At the HSE06@PBE level, CsCl-type caesium iodide (Pm-3m, no. 221) (under an applied pressure of 4.5 GPa) shows a calculated smallest direct gap of 4.743 eV. As measured, CsI (Pm-3m) at ambient pressure has a band gap of 6.2 eV. According to PBEsol, CoZn (P-6m2) (+1.5% biaxial strain in the (0001) plane) has a density of states within about 0.2 eV of the Fermi level of 1.150 states/eV per atom, a mean Fermi velocity of 2.525 10⁵ m/s, a spin polarisation near the Fermi level of -62.71 %, a largest spin moment on one atom of 1.316 μB, an energy relative to the unstrained cell of 4.420 meV/atom and a mean in-plane stress, positive in tension of 4.404 GPa. At the PBE level, ordered Sn0.25Ge0.25Si0.5O2 (P2/m, no. 10) (remark: doubtful: it includes the strain energy of another functional's geometry) shows an energy of formation of -2.0 eV per atom. At the PBEsol level, PtAgCu4 (Pm) (on the lattice of NiAgCu4) shows a density of states within about 0.2 eV of the Fermi level of 0.305 states/eV per atom. According to PBEsol, 3C-carborundum (uniaxial strain ∥ [110]: +3%) has a mean electron mass of 0.30 electron masses. Measurements on unstrained SiC (zincblende, F-43m) find an electron mass of 0.31 m_e. According to PBEsol, Tl3AsS3 (R3m) (+2.25% shear strain between [0001] and [11-20]) has a lowest optical phonon at the zone centre (negative if imaginary) of 23.81 cm⁻¹. According to PBEsol, ordered Si2.5Ge0.5C2 (Imm2, no. 44) (uniaxial strain ∥ [010]: -3%) has a density of states within about 0.2 eV of the Fermi level of 0.088 states/eV per atom, an energy relative to the unstrained cell of 9.516 meV/atom and a uniaxial stress, positive in tension of -8.816 GPa. At the SevenNet-l3i5 (machine-learned potential) level, alpha-titanium(II) oxide (C2/m, no. 12) (ε_biax = +1% in the (001) plane) shows an energy relative to the unstrained cell of 1.825 meV/atom and a mean in-plane stress, positive in tension of 2.641 GPa. At the PBEsol level, Pd2CoNi (P3m1) (on the lattice of Fe2CoNi) shows a calculated band gap of 0.0 eV. At the HSE06@PBE level, Cs3TaO8 (I-42m, no. 121) shows a calculated band gap of 5.4 eV. At the PET-OMAD-S (machine-learned potential) level, AlNbO4 (P-4m2) (at 10 GPa) (remark: without LO-TO splitting) shows a top optical phonon of 760 cm⁻¹. At the HSE06@PBE level, ordered Hf0.5Zr0.5S0.75Se1.25 (P3m1, no. 156) (ε_biax = +3% in the (0001) plane) shows a calculated band gap of 1.3 eV. According to PBEsol, MgZnSnSe4 (Aem2, no. 39) has a density of 4.712 g/cm³, a mean distance to the nearest neighbour of 2.496 Å, a lattice constant a of 8.162 Å, a lattice constant b of 8.108 Å and a lattice constant c of 11.17 Å. According to PBE+U, CaNi2As2O8 (R-3, no. 148) has a lattice constant a of 4.986 Å and a lattice constant c of 21.72 Å. According to rigid-ion Morse (force field), ordered Ge0.75Si0.25O2 (P2/m, no. 10) (ε_biax = +1% in the (100) plane) has an energy relative to the unstrained cell of 3.056 meV/atom and a mean in-plane stress, positive in tension of 5.307 GPa. At the PBEsol level, ordered Si0.5Ge0.5 (R3, no. 146) shows a volume of 21 Å³ per atom. At the PBE level, Sn2GeSeTe2 (P3m1, no. 156) shows a mean electron mass of 0.39 electron masses. At the PBE+D3(BJ) level, NbWTe4 (Pmn2_1, no. 31) (ε_biax = +2.4% in the (100) plane) shows a lattice constant a of 3.457 Å, a lattice constant b of 6.620 Å, a lattice constant c of 13.48 Å, a density of 8.472 g/cm³, a mean distance to the nearest neighbour of 2.769 Å and a shortest distance from Nb to its first shell of neighbours of 2.761 Å. At the PBE level, Pt6ZnAl (P4/mmm, no. 123) shows a density of 17.37 g/cm³, a mean distance to the nearest neighbour of 2.762 Å, a lattice constant a of 5.557 Å, a lattice constant c of 3.909 Å and a mean distance from the Al site to its 12 nearest neighbours of 2.766 Å. According to PBEsol, TiNbSi4 (Amm2) (+3% uniaxial strain along [001], other dimensions held) has a density of states within about 0.2 eV of the Fermi level of 0.449 states/eV per atom, an energy relative to the unstrained cell of 7.825 meV/atom and a uniaxial stress, positive in tension of 5.755 GPa. At the r2SCAN level, KBaI3 (P4/mbm, no. 127) shows a volume of 55 Å³ per atom. At the PBEsol level, AgCuAs2S2 (Pmc21) shows a lattice constant a of 3.827 Å, a lattice constant b of 5.656 Å, a lattice constant c of 11.49 Å, a density of 5.146 g/cm³, a mean distance to the nearest neighbour of 2.300 Å and a shortest distance from Cu to its first shell of neighbours of 2.263 Å. According to PBE, Cu2InAlO4 (C2/m) (remark: doubtful) has a hole mass (harmonic mean over directions) of 3.487 m_e. According to PBE, ordered Sc0.5Ga0.5N (R-3m, no. 166) has a volume of 11 Å³ per atom.